Computed values

Compound & Space group & Case & Functional & Remark & Change of the net moment by a vacancy [μB] \\
\hline
Dy4Se7 & P-4m2 & Vac_Se^{×} & r²SCAN & 4f moments left out & 0.00 \\
Bi2Sr2O2Te3 & C2/m & Vac_Bi^{×} & r²SCAN & - & 0.00 \\
TiNbC2 & R-3m & neutral C vacancy & r²SCAN & - & 0.00 \\
TiZnN2 & Pna2_1 & Vac_N^{×} & r²SCAN & - & 1 \\
Nb5TiC6 & C2/m & Vac_C^{×} & GGA-PBEsol & - & 0.00 \\
Sn2Ni3Li5O10 & P1 & Vac_O^{×} & r2SCAN+U & - & 2 \\
BiGaCs & P4/nmm & Vac_Bi^{×} & r2SCAN+rVV10 & - & 0.00 \\
natisite-type VLi2SiO5 & - & Va_O^{×} & r2SCAN+U & - & 2 \\
In2Co3O8 & C2/m & Vac_O^{×} & r²SCAN & - & -0.10 \\
shandite Sn2Ni3S2 & - & Vac_S^{×} & r²SCAN & - & 0.00 \\
YAsS & Pnma & Vac_S^{×} & r²SCAN & - & 0.00 \\
IrTm7S5 & Cmc2_1 & Vac_S^{×} & r²SCAN & 4f moments left out & 0.00 \\
PbK2Te2 & Cmc2_1 & Vac_Te^{×} & r2SCAN+rVV10 & - & 0.00 \\
Ag2CdGeTe4 & I-4 & neutral Ag vacancy & r²SCAN & - & 0.00 \\
CrGeSbO6 & P4_2nm & Vac_O^{×} & r2SCAN+U & - & 0.00 \\
AlHg2CuTe4 & Pmn2_1 & Vac_Al^{×} & r2SCAN+rVV10 & - & 0.00 \\
Hf2BN & Cmcm & neutral N vacancy & r²SCAN & - & 0.00 \\
Ti2HfC2 & R-3m & Vac_C^{×} & r²SCAN & - & 2.67 \\
Pt2Tl2O7 & Fd-3m & Vac_O^{×} & r²SCAN & - & 0.00 \\
AlGeO3 & P-31m & Vac_O^{×} & r²SCAN & - & 0.00 \\
Pt3Ni7 & Pmm2 & Vac_Ni^{×} & r²SCAN & - & -0.90 \\
CuRh2Sr2 & Immm & Vac_Sr^{×} & r²SCAN & - & 0.01 \\
GaMo2C MAX phase & P6_3/mmc & Vac_C^{×} & r²SCAN & - & 0.00 \\
NiSeO4 & Cmcm & Vac_Ni^{×} & r²SCAN & - & 2.66 \\
Ag2ZnC2O6 & R-3 & Vac_O^{×} & r²SCAN & - & 0.00 \\
BiInO2 & P63/mmc & neutral In vacancy & r2SCAN+rVV10 & - & 0.00 \\
ordered CuAlTe0.5Se1.5 & C2 & Vac_Se^{×} & r2SCANh & - & 0.00 \\
Co6ZrY & R3m & Vac_Y^{×} & r²SCAN & - & 3.28 \\
Ca4TiN4 & P-1 & neutral N vacancy & r²SCAN & - & 1 \\
Pd2Mn & Pnma & Vac_Mn^{×} & r²SCAN & - & 4.92 \\
BiAg3Te4 & P-1 & Vac_Ag^{×} & r2SCAN+rVV10 & - & 0.00 \\
Mg2Pt3Si & R-3m & neutral Pt vacancy & r²SCAN & - & 0.00 \\